When a P-for-O substitution in baddeleyite-type HfO₂ (charge +2, spin 1/2, on the O site with 3 Hf at a mean 2.08 Å, about C1 symmetry, nucleus: Hf with 6 O at 2.04 to 2.20 Å and 1 P at 2.50 Å, 2.5 Å from the atom with the most spin) is calculated with r²SCAN on HSE06 geometries (remark: this charge is never the stable one; the isotropic part lacks core polarization), the isotropic ¹⁷⁷Hf hyperfine coupling a is 5.82 MHz and the axial ¹⁷⁷Hf hyperfine coupling b (A∥ = a + 2b) is 4.55 MHz.